Calculated properties

| Crystal | Case | Theory | Remark | Result |
|---|---|---|---|---|
| pristine W(110) | C atom (in CO; bonded to O, and to 4 W of the surface) of the adsorbed product of the step W(CO)5* → W(CO)4* + CO* (earlier: W(CO)6 dissociates at its bond to CO), areal coverage of 0.88 per square nanometer | r2SCAN ΔSCF on r2SCAN+rVV10 geometries | its lab check passed, but had no case like this; the product may have lower forms | binding energy of the C 1s photoemission line (zero at the Fermi level, calibrated using one measured line) 284.70 eV |
| (-111)-oriented monoclinic HfO₂ after surface hydroxylation (2.3 × 10¹⁴ terminal and 2.3 × 10¹⁴ bridging OH groups/cm²) | C atom (in C3H9Si; bonded to 3 H and Si; one of 3 alike) of reacted SiMe3F (split into C3H9Si (on O) and F (on Hf)), areal coverage of 0.76 per square nanometer | r2SCAN ΔSCF on r2SCAN+rVV10 geometries | its lab check passed, but had no case like this; other products may be lower | EB(C 1s) (adsorbate-free surface E_vac = 0, calibrated to one experimental line) 289.80 eV |
| amorphous SiO₂ surface with OH at an areal density of 4.1 nm⁻² | C atom (in a molecule with no bond to the surface; bonded to 3 H and C) of intact adsorbed HNEtMe, areal coverage of 0.69 per square nanometer | PBEsol ΔSCF on r2SCAN+rVV10 geometries | its lab check passed, but had no case like this; one small patch, and a learned potential made the glass; the surface is metastable, as it has a lower form; at best metastable, as a reacted form is lower | EB(C 1s) (adsorbate-free surface E_vac = 0, calibrated to one experimental line) 290.08 eV |
| beta-Si₃N₄ (0001) (clean surface) | C atom (bonded to 3 H and C) of intact adsorbed Pt(MeCp)Me3, areal coverage of 0.67 per square nanometer | r2SCAN ΔSCF on r2SCAN+rVV10 geometries | its lab check passed, but had no case like this; the surface is metastable, as it has a lower form; partly dissociated, with a bond stretched by over 18%; at best metastable, as a reacted form is lower | EB(C 1s) (adsorbate-free surface E_vac = 0, calibrated to one experimental line) 291.16 eV |
| clean monoclinic ZrO₂(-111) slab | C atom (bonded to 2 H, C and Ga; C-C 1.53 Å, C-Ga 2.00 Å) of intact adsorbed GaEt3, areal coverage of 0.75 per square nanometer | HSE06 ΔSCF on r2SCAN+rVV10 geometries | its lab check passed, but had no case like this | EB(C 1s) (adsorbate-free surface E_vac = 0, calibrated to one experimental line) 288.60 eV |
| bare TiSi₂ (001) substrate (C54 phase) | C atom (bonded to 3 H and N; C-N 1.45 Å; one of 4 alike) of intact adsorbed Sn(NMe2)4, areal coverage of 0.64 per square nanometer | RPBE ΔSCF on r2SCAN+rVV10 geometries | its lab check passed, but had no case like this; the thin slab distorts; the surface is metastable, as it has a lower form; partly dissociated, with a bond stretched by over 18%; at best metastable, as a reacted form is lower; the hole is probably overscreened in this small cell; a charge-transfer final state, so the main line may lie higher | binding energy of the C 1s photoemission line (zero at the Fermi level, calibrated using one measured line) 285.81 eV |
| pristine GaN (10-10) facet | C atom (bonded to O and 2 C) of intact adsorbed hexafluoroacetylacetone (enol), areal coverage of 1.01 per square nanometer | HSE06 ΔSCF on r2SCAN+rVV10 geometries | its lab check passed, but had no case like this; at best metastable, as a reacted form is lower; less sure, as electrons probably drifted into a level that the hole pulls down | EB(C 1s) (adsorbate-free surface E_vac = 0, calibrated to one experimental line) 292.35 eV |
| chlorine-passivated Si(100)-2×1 surface with a single Cl on every dimer atom | C atom (in C6H18AlN3; bonded to 3 H and N; C-N 1.49 Å; one of 2 alike) of reacted Al(NMe2)3 (turned into C6H18AlClN3 (with Cl from the slab, on Si)), areal coverage of 0.85 per square nanometer | HSE06 ΔSCF on r2SCAN+rVV10 geometries | its lab check passed, but had no case like this; other products may be lower | EB(C 1s) (adsorbate-free surface E_vac = 0, calibrated to one experimental line) 290.55 eV |